Relaxed structures from a DFT study of one Cl atom on free-standing monolayer 1H-MoS2 with one S vacancy in the upper face

They can include metastable forms, forms that only their symmetry keeps from distorting, and reference structures, such as a clean host or a free molecule. Many lattices were held, and may come from another functional. Learned potentials proposed many of the starting structures, and made any amorphous part.

A sheet (1 Cl, 27 Mo and 53 S atoms, net moment 1 μB), relaxed in r2SCAN+rVV10:
81
Lattice="14.2902 8.2505 0 -14.2902 8.2505 0 0 0 17" pbc="T T F"
S 1.581 2.784 6.808
S 4.761 2.756 6.825
S -6.36 5.497 6.841
S -3.183 5.491 6.849
S -0.015 5.496 6.843
S 3.169 5.515 6.828
S 6.347 5.509 6.832
S 9.528 5.509 6.848
S -11.094 8.238 6.808
S -7.935 8.247 6.827
S -4.767 8.246 6.838
S -1.596 8.247 6.843
S 1.575 8.255 6.841
S 4.752 8.26 6.838
S 7.931 8.257 6.845
S -6.352 11.003 6.832
S -3.181 11 6.845
S 3.158 11.009 6.849
S 6.339 11.005 6.844
S 4.747 13.75 6.844
S -1.607 2.727 6.872
S 11.117 8.266 6.872
S 14.276 8.25 6.918
S -0.011 11.003 6.854
S 9.517 11 6.855
S -1.58 13.755 6.871
S 1.552 13.756 6.871
Mo 1.641 0.954 8.326
Mo -3.191 3.666 8.421
Mo -0.012 3.665 8.406
Mo 3.169 3.681 8.381
Mo 6.346 3.671 8.386
Mo -7.947 6.42 8.396
Mo -4.773 6.415 8.401
Mo -1.596 6.416 8.405
Mo 1.58 6.418 8.395
Mo 4.755 6.423 8.392
Mo 7.929 6.42 8.4
Mo 11.108 6.42 8.421
Mo -9.523 9.165 8.38
Mo -6.356 9.168 8.392
Mo -3.185 9.163 8.401
Mo -0.011 9.164 8.406
Mo 3.164 9.169 8.401
Mo 6.338 9.171 8.402
Mo 9.506 9.169 8.418
Mo -4.772 11.918 8.4
Mo -1.603 11.909 8.417
Mo 1.573 11.915 8.421
Mo 4.753 11.92 8.405
Mo 7.926 11.919 8.406
Mo 3.162 14.668 8.407
Mo 12.667 9.171 8.457
Mo -0.021 14.646 8.457
S 1.594 2.744 9.94
S 4.756 2.753 9.936
S -11.122 8.269 9.94
S -1.6 2.773 9.983
S -9.534 5.507 9.96
S -6.365 5.506 9.96
S -3.188 5.508 9.967
S -0.004 5.5 9.96
S 3.171 5.502 9.95
S 6.339 5.499 9.951
S 9.509 5.497 9.965
S -4.776 8.25 9.957
S -1.599 8.247 9.964
S 1.58 8.246 9.96
S 4.751 8.25 9.957
S 7.914 8.248 9.966
S 11.067 8.248 9.989
S -7.945 8.256 9.95
S -6.365 11.001 9.952
S -3.197 10.99 9.965
S -0.013 10.988 9.975
S 3.17 10.996 9.967
S 6.338 11.002 9.965
S 9.504 11.006 9.975
S -1.62 13.721 9.989
S 1.595 13.74 9.983
Cl 14.164 8.185 10.192

A sheet (1 Cl, 27 Mo and 53 S atoms, net moment 1 μB), relaxed in r2SCAN+rVV10:
81
Lattice="14.2902 8.2505 0 -14.2902 8.2505 0 0 0 17" pbc="T T F"
S -1.625 2.717 5.825
S 1.583 2.723 5.822
S -11.142 8.253 5.822
S 11.103 8.258 5.826
S -1.589 13.728 5.824
S 1.544 13.729 5.825
S -0.021 16.481 5.767
S -6.372 5.487 5.883
S -3.198 5.48 5.88
S -0.021 5.489 5.863
S 3.159 5.484 5.879
S 6.33 5.486 5.886
S -7.962 8.24 5.879
S -4.785 8.235 5.89
S -1.61 8.236 5.884
S 1.569 8.234 5.885
S 4.744 8.236 5.89
S 7.922 8.239 5.879
S -9.544 10.988 5.877
S -6.371 10.985 5.886
S -3.193 10.984 5.88
S -0.021 10.981 5.877
S 3.15 10.984 5.879
S 6.33 10.984 5.883
S 9.503 10.987 5.877
S -4.785 13.735 5.866
S 4.744 13.734 5.865
Mo -12.775 9.12 7.338
Mo 12.735 9.12 7.344
Mo -0.026 14.704 7.343
Mo -3.188 3.633 7.427
Mo -0.025 3.621 7.388
Mo 3.15 3.641 7.43
Mo -7.969 6.406 7.434
Mo -4.783 6.397 7.445
Mo -1.607 6.395 7.435
Mo 1.567 6.392 7.436
Mo 4.742 6.401 7.446
Mo 7.927 6.405 7.436
Mo -9.568 9.153 7.426
Mo -6.377 9.153 7.445
Mo -3.195 9.155 7.445
Mo -0.021 9.152 7.442
Mo 3.152 9.156 7.446
Mo 6.337 9.153 7.445
Mo 9.526 9.153 7.427
Mo -7.961 11.901 7.444
Mo -4.777 11.908 7.436
Mo -1.599 11.917 7.427
Mo 1.556 11.918 7.427
Mo 4.735 11.907 7.434
Mo 7.919 11.902 7.44
Mo -3.165 14.67 7.389
Mo 3.123 14.667 7.389
S -1.563 2.653 8.949
S 1.521 2.654 8.9
S -11.225 8.23 8.943
S 11.189 8.233 8.946
S -1.565 13.816 8.947
S 1.52 13.816 8.946
S -0.023 5.447 8.976
S -6.38 5.487 8.998
S -3.186 5.465 8.995
S 3.148 5.47 8.998
S 6.339 5.488 9.001
S -7.983 8.237 8.995
S -4.785 8.234 9.004
S -1.606 8.229 9
S 1.565 8.227 9
S 4.744 8.238 9.005
S 7.942 8.236 8.996
S -9.558 10.976 8.996
S -6.366 10.991 9
S -3.185 11.003 8.996
S -0.021 10.999 8.993
S 3.143 11.004 8.996
S 6.326 10.992 8.998
S 9.517 10.978 8.993
S -4.747 13.757 8.975
S 4.708 13.755 8.973
Cl 1.571 3.004 11.233

A sheet (1 Cl, 27 Mo and 53 S atoms, net moment 1 μB), relaxed in r2SCAN+rVV10:
81
Lattice="14.2902 8.2505 0 -14.2902 8.2505 0 0 0 17" pbc="T T F"
Cl 0.031 0.019 5.947
S -1.627 2.805 7.834
S 1.615 13.69 7.832
S -4.778 2.761 7.914
S 1.616 2.757 7.867
S 4.77 2.755 7.931
S -9.516 5.495 7.905
S -6.353 5.507 7.925
S -3.191 5.524 7.916
S 0 5.513 7.905
S 3.183 5.501 7.925
S 6.35 5.497 7.934
S 9.519 5.497 7.913
S 1.592 8.246 7.924
S 4.765 8.241 7.935
S 7.924 8.249 7.918
S -11.096 8.273 7.866
S -7.935 8.257 7.925
S -4.771 8.257 7.935
S -1.593 8.253 7.923
S 11.069 8.254 7.853
S -6.355 11.001 7.934
S -3.185 10.989 7.918
S 0.001 10.983 7.913
S 3.189 10.976 7.914
S 6.351 10.995 7.923
S -1.609 13.711 7.852
S 14.272 8.241 8.051
Mo -1.629 0.991 9.346
Mo 0.043 14.595 9.345
Mo 1.593 0.92 9.39
Mo -0.007 3.644 9.427
Mo 11.135 6.43 9.435
Mo 3.152 14.674 9.426
Mo -6.356 3.671 9.48
Mo -3.174 3.682 9.46
Mo 3.167 3.662 9.476
Mo 6.351 3.667 9.495
Mo -7.944 6.421 9.478
Mo -4.77 6.422 9.49
Mo -1.593 6.416 9.475
Mo 1.588 6.411 9.478
Mo 4.763 6.41 9.495
Mo 7.943 6.42 9.482
Mo -9.537 9.162 9.476
Mo -6.358 9.17 9.495
Mo -3.177 9.169 9.49
Mo 0.001 9.161 9.48
Mo 3.176 9.16 9.489
Mo 6.352 9.166 9.49
Mo 9.525 9.167 9.458
Mo -4.759 11.92 9.482
Mo -1.59 11.917 9.457
Mo 1.601 11.911 9.458
Mo 4.76 11.913 9.474
S -4.754 2.748 11.023
S -1.561 2.716 10.997
S 1.538 2.691 10.998
S 4.749 2.742 11.042
S -6.362 5.502 11.044
S -3.174 5.496 11.039
S -0.003 5.466 11.012
S 3.164 5.486 11.046
S 9.561 5.521 11.02
S -11.192 8.237 10.998
S -7.957 8.248 11.046
S -1.585 8.245 11.042
S 1.583 8.242 11.044
S 7.956 8.255 11.04
S 11.186 8.27 10.976
S -3.164 11.014 11.04
S 0.003 11.011 11.022
S 3.172 11.005 11.038
S 6.347 11.006 11.042
S -1.535 13.803 10.976
S 1.571 13.792 10.995
S 4.731 13.765 11.011
S 6.359 5.502 11.052
S 4.765 8.247 11.052
S -4.766 8.254 11.053
S -6.346 11.007 11.052

A sheet (1 Cl, 27 Mo and 53 S atoms, net moment 1 μB), relaxed in r2SCAN+rVV10:
81
Lattice="14.2902 8.2505 0 -14.2902 8.2505 0 0 0 17" pbc="T T F"
Cl -1.64 13.758 5.721
S 0.001 0.019 8.037
S -1.606 2.742 8.098
S 1.602 2.744 8.098
S -9.526 5.509 8.139
S -0.002 5.508 8.141
S 9.52 5.509 8.136
S -11.122 8.282 8.097
S 11.116 8.287 8.097
S -3.176 11.002 8.149
S 0.002 11 8.147
S -1.566 13.757 8.145
S 1.568 13.757 8.095
S -4.769 2.762 8.151
S 4.765 2.761 8.15
S -6.353 5.511 8.159
S -3.181 5.504 8.154
S 3.177 5.505 8.154
S 6.348 5.51 8.158
S -7.942 8.264 8.153
S -4.766 8.257 8.164
S -1.591 8.257 8.158
S 1.589 8.256 8.158
S 4.762 8.259 8.164
S 7.938 8.264 8.153
S -6.352 11.008 8.157
S 3.169 11.009 8.153
S 6.348 11.008 8.158
Mo -1.539 0.897 9.616
Mo 1.536 0.898 9.615
Mo 0.005 14.745 9.615
Mo -0.002 3.637 9.664
Mo -6.353 3.675 9.716
Mo -3.169 3.658 9.701
Mo 3.165 3.658 9.701
Mo 6.349 3.675 9.715
Mo -11.147 6.445 9.661
Mo -7.95 6.43 9.71
Mo -4.763 6.421 9.72
Mo -1.589 6.415 9.71
Mo 1.585 6.414 9.71
Mo 4.759 6.421 9.72
Mo 7.945 6.429 9.709
Mo 11.138 6.45 9.663
Mo -9.548 9.177 9.7
Mo -6.357 9.176 9.719
Mo -3.176 9.178 9.719
Mo 0 9.174 9.715
Mo 3.171 9.18 9.719
Mo 6.354 9.177 9.72
Mo 9.544 9.179 9.701
Mo -4.756 11.933 9.707
Mo -1.578 11.932 9.699
Mo 1.574 11.944 9.698
Mo 4.754 11.932 9.709
S -1.542 2.677 11.22
S 1.538 2.677 11.22
S -9.566 5.531 11.247
S -0.002 5.464 11.249
S 9.561 5.53 11.248
S -11.212 8.259 11.219
S 11.206 8.26 11.222
S -1.543 13.843 11.22
S 1.541 13.845 11.22
S -4.754 2.752 11.268
S 4.75 2.752 11.267
S -6.362 5.51 11.274
S -3.167 5.488 11.271
S 3.163 5.488 11.27
S 6.358 5.51 11.273
S -7.964 8.261 11.27
S -4.766 8.259 11.278
S -1.586 8.251 11.273
S 1.584 8.25 11.273
S 4.762 8.259 11.279
S 7.96 8.26 11.27
S -6.346 11.017 11.271
S -3.165 11.027 11.269
S 0 11.023 11.267
S 3.16 11.03 11.268
S 6.343 11.016 11.274

A sheet (1 Cl, 27 Mo and 53 S atoms, net moment 1 μB), relaxed in r2SCAN+rVV10:
81
Lattice="14.2902 8.2505 0 -14.2902 8.2505 0 0 0 17" pbc="T T F"
Cl -1.824 2.729 5.732
S 0.006 16.494 8.027
S -1.607 2.732 8.137
S 1.611 2.731 8.087
S -9.525 5.5 8.131
S -6.351 5.502 8.149
S -3.18 5.5 8.14
S 0.005 5.505 8.126
S 3.182 5.496 8.142
S 6.353 5.502 8.147
S -1.587 8.249 8.147
S -11.12 8.272 8.089
S -7.94 8.254 8.144
S 1.593 8.252 8.147
S 7.943 8.255 8.143
S 11.122 8.268 8.085
S -9.519 11.001 8.14
S -6.348 10.998 8.148
S -3.169 10.998 8.142
S 0.002 10.996 8.139
S 3.172 11 8.144
S 6.349 10.999 8.149
S 9.517 11.003 8.138
S -4.764 13.748 8.128
S -1.564 13.743 8.087
S 1.568 13.744 8.088
S -4.763 8.251 8.154
S 4.766 8.251 8.154
Mo 1.538 0.886 9.606
Mo 12.757 9.128 9.605
Mo 0.002 14.723 9.604
Mo 0.01 3.634 9.653
Mo 3.172 3.648 9.689
Mo -6.352 3.666 9.707
Mo -3.174 3.653 9.691
Mo 6.353 3.667 9.705
Mo -11.146 6.436 9.653
Mo -7.948 6.421 9.7
Mo -4.761 6.414 9.709
Mo -1.584 6.405 9.697
Mo 1.59 6.409 9.698
Mo 4.765 6.412 9.709
Mo 7.951 6.42 9.699
Mo -9.544 9.168 9.691
Mo -6.355 9.167 9.71
Mo -3.171 9.17 9.709
Mo 0.002 9.167 9.704
Mo 3.175 9.171 9.71
Mo 6.358 9.168 9.71
Mo 9.549 9.169 9.69
Mo -4.753 11.922 9.699
Mo -1.576 11.932 9.689
Mo 1.578 11.933 9.69
Mo 4.755 11.923 9.7
Mo -3.144 14.683 9.65
S -1.537 2.666 11.211
S 1.544 2.668 11.211
S -9.564 5.522 11.239
S 0.004 5.459 11.238
S -11.209 8.25 11.21
S 11.212 8.245 11.21
S -4.724 13.771 11.237
S -1.54 13.832 11.208
S 1.541 13.833 11.21
S -6.358 5.502 11.263
S -3.164 5.482 11.26
S 3.168 5.479 11.258
S 6.362 5.502 11.263
S -1.583 8.241 11.261
S 1.587 8.243 11.263
S 4.765 8.25 11.268
S -7.961 8.252 11.261
S -4.761 8.251 11.268
S 7.966 8.251 11.258
S -9.536 10.994 11.257
S -6.343 11.007 11.263
S -3.16 11.018 11.259
S 0.001 11.014 11.256
S 3.163 11.02 11.26
S 6.345 11.007 11.264
S 9.537 10.992 11.259

A sheet (1 Cl, 27 Mo and 53 S atoms, net moment 1 μB), relaxed in r2SCAN+rVV10:
81
Lattice="14.2902 8.2505 0 -14.2902 8.2505 0 0 0 17" pbc="T T F"
Cl -0.007 0.469 5.718
S -0.001 0.027 8.127
S -1.612 2.758 8.099
S 1.609 2.758 8.098
S -9.529 5.518 8.14
S -0.001 5.515 8.145
S 9.528 5.518 8.142
S -11.115 8.293 8.096
S 11.113 8.292 8.097
S -1.57 13.751 8.098
S 1.568 13.751 8.097
S -4.769 2.771 8.154
S 4.768 2.772 8.154
S -6.352 5.519 8.159
S -3.18 5.516 8.157
S 3.179 5.516 8.156
S 6.351 5.519 8.16
S -7.938 8.272 8.154
S -4.764 8.266 8.167
S -1.59 8.263 8.163
S 1.587 8.263 8.162
S 4.762 8.266 8.166
S 7.937 8.271 8.153
S -6.35 11.017 8.16
S -3.173 11.011 8.155
S -0.001 11.007 8.155
S 3.17 11.011 8.153
S 6.349 11.017 8.158
Mo -1.561 0.922 9.622
Mo 1.559 0.922 9.622
Mo -0.001 14.713 9.622
Mo -0.001 3.643 9.667
Mo -6.354 3.684 9.717
Mo -3.17 3.672 9.706
Mo 3.168 3.672 9.706
Mo 6.352 3.685 9.718
Mo -7.949 6.439 9.709
Mo -4.764 6.43 9.723
Mo -1.589 6.422 9.714
Mo 1.587 6.422 9.714
Mo 4.762 6.43 9.723
Mo 7.947 6.439 9.711
Mo -11.15 6.454 9.663
Mo 11.149 6.454 9.665
Mo -9.542 9.184 9.702
Mo -6.356 9.185 9.722
Mo -3.174 9.185 9.724
Mo -0.001 9.18 9.72
Mo 3.172 9.185 9.722
Mo 6.354 9.185 9.72
Mo 9.54 9.184 9.702
Mo -4.755 11.939 9.711
Mo -1.582 11.944 9.704
Mo 1.58 11.944 9.703
Mo 4.753 11.938 9.709
S -1.546 2.695 11.228
S 1.544 2.695 11.228
S -9.567 5.538 11.246
S 9.565 5.539 11.248
S -11.2 8.267 11.224
S 11.198 8.267 11.225
S -1.547 13.84 11.225
S 1.545 13.84 11.224
S -4.756 2.76 11.268
S 4.754 2.76 11.269
S -6.363 5.519 11.275
S -3.169 5.499 11.276
S -0.001 5.471 11.251
S 3.167 5.5 11.275
S 6.361 5.519 11.276
S -7.96 8.268 11.271
S -4.766 8.266 11.282
S -1.586 8.256 11.279
S 1.585 8.256 11.278
S 4.764 8.267 11.281
S 7.957 8.269 11.271
S -6.345 11.024 11.276
S -3.166 11.033 11.274
S 0 11.028 11.27
S 3.165 11.032 11.272
S 6.343 11.024 11.274

A sheet (1 Cl, 27 Mo and 53 S atoms, net moment 1 μB), relaxed in r2SCAN+rVV10:
81
Lattice="14.2902 8.2505 0 -14.2902 8.2505 0 0 0 17" pbc="T T F"
S 11.137 8.29 5.976
Cl -14.24 8.236 7.652
S -1.562 2.73 7.833
S 1.651 2.779 7.801
S -11.069 8.266 7.826
S -1.576 13.707 7.802
S 1.634 13.724 7.811
S -4.735 2.752 7.895
S -9.486 5.5 7.874
S -6.313 5.499 7.902
S -3.143 5.488 7.893
S 0.038 5.512 7.863
S 3.228 5.512 7.88
S 6.397 5.508 7.897
S -4.73 8.24 7.903
S -1.557 8.243 7.887
S -7.899 8.251 7.887
S 1.633 8.25 7.885
S 4.811 8.254 7.902
S 7.982 8.261 7.899
S 11.161 8.28 7.895
S -9.476 11.009 7.875
S -6.314 10.995 7.894
S -3.148 10.983 7.883
S 0.038 10.981 7.866
S 3.222 10.992 7.88
S 6.394 11.001 7.904
S -4.729 13.746 7.876
Mo 1.558 0.951 9.304
Mo 0.001 14.679 9.286
Mo -1.414 0.905 9.358
Mo -3.123 3.639 9.438
Mo 0.043 3.642 9.386
Mo 3.207 3.661 9.418
Mo -11.109 6.435 9.392
Mo -7.913 6.421 9.448
Mo -1.547 6.405 9.441
Mo 1.629 6.41 9.436
Mo -9.509 9.173 9.419
Mo 0.037 9.161 9.439
Mo -7.9 11.918 9.449
Mo -4.723 11.918 9.445
Mo -1.544 11.92 9.413
Mo 1.616 11.923 9.411
Mo 4.793 11.925 9.446
Mo -3.106 14.645 9.406
Mo -6.308 3.67 9.463
Mo -4.724 6.407 9.461
Mo 4.804 6.418 9.456
Mo 7.992 6.423 9.452
Mo -6.32 9.164 9.457
Mo -3.138 9.162 9.454
Mo 3.214 9.171 9.452
Mo 6.397 9.166 9.466
Mo 9.563 9.188 9.454
S 1.579 2.674 10.946
S -11.206 8.28 10.919
S 11.283 8.257 10.923
S -1.482 13.812 10.946
S 1.545 13.831 10.916
S -1.477 2.663 10.963
S -4.705 2.755 11.021
S -9.535 5.526 10.984
S -6.324 5.506 11.018
S -3.119 5.473 11.005
S 0.043 5.462 10.976
S 3.204 5.48 10.999
S 6.399 5.501 11.011
S -4.727 8.247 11.017
S -1.544 8.24 11.004
S 1.622 8.243 11.001
S 7.996 8.247 11.024
S -7.937 8.256 11.004
S 4.799 8.252 11.018
S -9.507 10.994 10.991
S -6.311 11.003 11.01
S -3.121 11.015 10.999
S 0.039 11.012 10.982
S 3.192 11.023 10.998
S 6.382 11.01 11.017
S -4.693 13.761 10.994
